Simulation summary

1. Ga$_{11}$O$_{15}$N (space group P1, no. 1): Boltzmann equation in r2SCAN share of the lattice thermal conductivity that is tunnelling between modes at 300 K by the Boltzmann equation in r2SCAN 4.61 %, ratio of the best direction's lattice thermal conductivity to the worst's at 300 K by the Boltzmann equation in r2SCAN 1.22, lattice thermal conductivity in its worst direction at 300 K by the Boltzmann equation in r2SCAN 11.77 W/(m K), mean width of the phonons, as a share of their frequency, at 300 K by the Boltzmann equation in r2SCAN 1.68 %, mean lattice thermal conductivity in r2SCAN at 300 K 13.0 W/(m K)
2. SrZn$_{2}$As$_{2}$ (space group P$\bar{3}$m1, no. 164): evGW0 from r2SCAN least direct gap by evGW0 1.34 eV